Compound & Case & Method & Remark & Bader effective charge of the W being attacked [e] & Bader charge q(O) of the leaving atom [e] & AIM charge on the nitrogen atom from the reactant molecule [e] & Transferred-H Bader charge [e] \\
\hline
WO3 in non-crystalline form & reaction W-O + NH3 → W-NH2 + H-O of one molecule with one W-O bond, once the molecule has reacted with one 1.94 Å bond between the attacked W (bonded to 5 O) and the leaving O (bonded to 2 W, bond angle 105°), selected for its low transition state & r2SCAN+rVV10 & a learned potential made the glass; other bonds change too; its cells are open ones, with large voids & 2.98 & -1.13 & -1.34 & 0.66 \\